DFT results

r2SCAN+D4 run on SiSe (Cmc2_1, no. 36) finished: area-normalized exfoliation energy = 14.4 meV/Å^2, E_exf (no vdW term) = 4.27 meV/Å^2
HSE06 with spin-orbit coupling run on Bi8Se9 (R-3m, no. 166) finished: calculated bandgap energy = 0.0 eV